Simulation summary

GdPSe2S2 in P-1 by r2SCAN+rVV10 -> net moment 0.0 μB/atom